Simulation summary

When NiCs2O2 (#139) is calculated with r2SCAN+U+rVV10, the average second-order on-site IFC of Cs atoms is 36 N/m, the average second-order on-site IFC of Ni atoms is 335 N/m and the average second-order on-site IFC of O atoms is 176 N/m.
When calcite LuBO3 (R-3c) is calculated with r2SCAN, the average second-order on-site IFC of Lu atoms is 228 N/m, the average second-order on-site IFC of B atoms is 616 N/m and the average second-order on-site IFC of O atoms is 321 N/m.
When bismuth disulfide (#12) is calculated with r2SCAN+rVV10, the average second-order on-site IFC of Bi atoms is 104 N/m and the average second-order on-site IFC of S atoms is 105 N/m.
We ran r2SCAN+U on TiMnO4 (#14) and found that its average second-order on-site IFC of Mn atoms is 411 N/m, its average second-order on-site IFC of Ti atoms is 277 N/m and its average second-order on-site IFC of O atoms is 231 N/m.
When Ag4Bi2O5 (Pnna) is calculated with r2SCAN, the average second-order on-site IFC of Ag atoms is 114 N/m, the average second-order on-site IFC of Bi atoms is 230 N/m and the average second-order on-site IFC of O atoms is 151 N/m.
We ran r2SCAN on ordered AuIn0.5Ga0.5O3 (#15) and found that its average second-order on-site IFC of Au atoms is 482 N/m, its average second-order on-site IFC of In atoms is 197 N/m, its average second-order on-site IFC of Ga atoms is 233 N/m and its average second-order on-site IFC of O atoms is 242 N/m.
We ran r2SCAN on Ca3CuRhO6 (C2/c) and found that its average second-order on-site IFC of Ca atoms is 111 N/m, its average second-order on-site IFC of Cu atoms is 218 N/m, its average second-order on-site IFC of Rh atoms is 595 N/m and its average second-order on-site IFC of O atoms is 168 N/m.
When two-layer pseudowollastonite (monocalcium silicate) is calculated with r2SCAN, the average second-order on-site IFC of Ca atoms is 115 N/m, the average second-order on-site IFC of Si atoms is 773 N/m and the average second-order on-site IFC of O atoms is 317 N/m.
When CsBiSe2O8 (#148) is calculated with r2SCAN, the average second-order on-site IFC of Cs atoms is 26 N/m, the average second-order on-site IFC of Bi atoms is 164 N/m, the average second-order on-site IFC of Se atoms is 919 N/m and the average second-order on-site IFC of O atoms is 242 N/m.
We ran r2SCAN on GaInBaF6 (#156) and found that its average second-order on-site IFC of Ba atoms is 69 N/m, its average second-order on-site IFC of In atoms is 44 N/m, its average second-order on-site IFC of Ga atoms is 363 N/m and its average second-order on-site IFC of F atoms is 98 N/m.
We ran r2SCAN+rVV10 on UCl3·6H2O (#13) and found that its average second-order on-site IFC of U atoms is 224 N/m, its average second-order on-site IFC of O atoms is 558 N/m, its average second-order on-site IFC of H atoms is 261 N/m and its average second-order on-site IFC of Cl atoms is 49 N/m.
When SrBiO3 (R3) is calculated with r2SCAN, the average second-order on-site IFC of Sr atoms is 120 N/m, the average second-order on-site IFC of Bi atoms is 303 N/m and the average second-order on-site IFC of O atoms is 131 N/m.
We ran r2SCAN on NiAs-type SnPt (#194) and found that its average second-order on-site IFC of Pt atoms is 146 N/m and its average second-order on-site IFC of Sn atoms is 128 N/m.
We ran r2SCAN on FeB-type hafnium monosilicide (#62) and found that its average second-order on-site IFC of Hf atoms is 212 N/m and its average second-order on-site IFC of Si atoms is 199 N/m.
When SbP5 (#8) is calculated with r2SCAN+rVV10, the average second-order on-site IFC of Sb atoms is 147 N/m and the average second-order on-site IFC of P atoms is 171 N/m.
We ran r2SCAN on PdB2O4 (I-42d) and found that its average second-order on-site IFC of Pd atoms is 362 N/m, its average second-order on-site IFC of B atoms is 497 N/m and its average second-order on-site IFC of O atoms is 425 N/m.
When pyrochlore V2Lu2O7 (#227) is calculated with r2SCAN+U, the average second-order on-site IFC of Lu atoms is 192 N/m, the average second-order on-site IFC of V atoms is 289 N/m and the average second-order on-site IFC of O atoms is 191 N/m.
We ran r2SCAN on HgHo2O4 (#12) and found that its average second-order on-site IFC of Ho atoms is 236 N/m, its average second-order on-site IFC of Hg atoms is 258 N/m and its average second-order on-site IFC of O atoms is 179 N/m.
We ran r2SCAN+rVV10 on RbEu2Br5 (I4/mcm) and found that its average second-order on-site IFC of Rb atoms is 24 N/m, its average second-order on-site IFC of Eu atoms is 71 N/m and its average second-order on-site IFC of Br atoms is 49 N/m.
We ran r2SCAN on ZnAl4O7 (C2/c) and found that its average second-order on-site IFC of Zn atoms is 171 N/m, its average second-order on-site IFC of Al atoms is 429 N/m and its average second-order on-site IFC of O atoms is 299 N/m.
When cadmium tetraphosphide (#14) is calculated with r2SCAN, the average second-order on-site IFC of Cd atoms is 58 N/m and the average second-order on-site IFC of P atoms is 191 N/m.
When Zn3B7O13F boracite is calculated with r2SCAN, the average second-order on-site IFC of Zn atoms is 138 N/m, the average second-order on-site IFC of B atoms is 559 N/m, the average second-order on-site IFC of O atoms is 436 N/m and the average second-order on-site IFC of F atoms is 68 N/m.
When PdAgF6 (#2) is calculated with r2SCAN, the average second-order on-site IFC of Ag atoms is 188 N/m, the average second-order on-site IFC of Pd atoms is 732 N/m and the average second-order on-site IFC of F atoms is 139 N/m.
We ran r2SCAN on L12 Pt3Co and found that its average second-order on-site IFC of Co atoms is 107 N/m and its average second-order on-site IFC of Pt atoms is 199 N/m.
When Nd3NiAlS7 (P63) is calculated with r2SCAN, the average second-order on-site IFC of Nd atoms is 124 N/m, the average second-order on-site IFC of Ni atoms is 80 N/m, the average second-order on-site IFC of Al atoms is 219 N/m and the average second-order on-site IFC of S atoms is 120 N/m.
When SrNi2(PO4)2 (P-1) is calculated with r2SCAN+U, the average second-order on-site IFC of Sr atoms is 106 N/m, the average second-order on-site IFC of Ni atoms is 196 N/m, the average second-order on-site IFC of P atoms is 990 N/m and the average second-order on-site IFC of O atoms is 336 N/m.
We ran r2SCAN+U on V6SrO11 (#9) and found that its average second-order on-site IFC of Sr atoms is 73 N/m, its average second-order on-site IFC of V atoms is 304 N/m and its average second-order on-site IFC of O atoms is 198 N/m.
When praseodymium ruthenate pyrochlore is calculated with r2SCAN, the average second-order on-site IFC of Pr atoms is 215 N/m, the average second-order on-site IFC of Ru atoms is 382 N/m and the average second-order on-site IFC of O atoms is 177 N/m.
We ran r2SCAN+rVV10 on AlOCl (Pca21) and found that its average second-order on-site IFC of Al atoms is 387 N/m, its average second-order on-site IFC of O atoms is 312 N/m and its average second-order on-site IFC of Cl atoms is 114 N/m.
When MoLaSr2O6 (#14) is calculated with r2SCAN+U, the average second-order on-site IFC of Sr atoms is 105 N/m, the average second-order on-site IFC of La atoms is 210 N/m, the average second-order on-site IFC of Mo atoms is 440 N/m and the average second-order on-site IFC of O atoms is 148 N/m.
When ordered AgI0.75Br0.25 (#121) is calculated with r2SCAN+rVV10, the average second-order on-site IFC of Ag atoms is 41 N/m, the average second-order on-site IFC of I atoms is 70 N/m and the average second-order on-site IFC of Br atoms is 62 N/m.
When hexagonal Laves phase Mg2Ca is calculated with r2SCAN, the average second-order on-site IFC of Ca atoms is 42 N/m and the average second-order on-site IFC of Mg atoms is 46 N/m.